First-principles data

zincblende BP, interstitial N atom, q = -1
functional: r2SCAN
shortest N–B interatomic distance: 1.40 angstrom
shortest N–P interatomic distance: 1.55 angstrom
2nd shortest N-P interatomic distance around N: 2.28 angstrom
2nd shortest N-B interatomic distance around N: 2.41 angstrom